| compound | system | theory | remark | result |
|---|---|---|---|---|
| hydroxylated monoclinic HfO2(-111), with 2.3 terminal OH, 2.3 bridging OH and 2.3 H2O per nm² | C atom (in C8H26N4Zr; bonded to 3 H and N; one of 8 alike) of reacted Zr(NMe2)4 (turned into C8H26N4Zr (with H2 from the slab, on O)), coverage 0.76 per nm² | HSE06 ΔSCF on r2SCAN+rVV10 geometries | not checked against measurements; other products may be lower | core-electron binding-energy shift, C 1s, relative to C bonded to 3 H and N in Zr(NMe2)4 gas, averaged over 8 such sites 0.27 eV |
| (101)-oriented α-cristobalite SiO2 with a single-silanol surface concentration of 4.9 × 10¹⁴ cm⁻² | C atom (in C12H33N4Ti; bonded to 3 H and C; one of 4 alike) of reacted Ti(NEtMe)4 (turned into C12H33N4Ti (with H from the slab, on O)), surface coverage 0.61 nm⁻² | r2SCAN ΔSCF on r2SCAN+rVV10 geometries | not checked against measurements; other products may be lower | core-level C 1s binding-energy shift (relative to C bonded to 3 H and C in gaseous Ti(NEtMe)4) 0.14 eV |